Simulation summary

At the r²SCAN+rVV10 level, an S atom (bonded to 2 Ni and 2 Al of the surface) of adsorbed atomic S on bare, unpassivated (110) NiAl (adsorbed at an areal density of 1.08/nm²) shows a r(S_ads–Ni_surf) of 2.25 Å, a r(S_ads–Al_surf) of 2.43 Å and a height above the topmost non-hydrogen atom of the adsorbate-free surface of 1.4 Å.